Simulation summary

[DFT-r2SCAN] intermetallic Ca₃Ag₂In₄ (C2/m, monoclinic), (010) surface plane, top layer Ca₃Ag₂In₄, then Ca₃Ag₂In₄: surface energy = 0.9 J/m²
[r2SCAN+U] BaCr2(P2O7)2 (P-1), (001) surface, ending in O over PO: surface energy = 0.8 J/m²
[DFT-r2SCAN] BBe₂FO₃ (R-3c, rhombohedral), (0001) surface plane, top layer half a layer of F, then Be: surface energy = 0.7 J/m²
[DFT-r2SCAN] AgCa₂FeO₃Se (P4/nmm, tetragonal), (102) surface plane, top layer half a layer of O, then Fe, half a layer of O and Ca: surface energy = 0.8 J/m²